{"compound": "bare Rh(111)", "system": "surface Rh atom (bonded to 9 Rh, and to Cl of the adsorbate; 0.1 Å above the adsorbate-free surface's top heavy atom; one of 4 alike) beside intact adsorbed NbCl5, coverage 1.01 per nm²", "method": "r2SCAN on r2SCAN+rVV10 geometries", "remark": "at best metastable, as a reacted form is lower", "Bader charge of Rh (ground state) [e]": 0.06, "Bader charge of Rh (with the core hole, counting its charge) [e]": -0.06}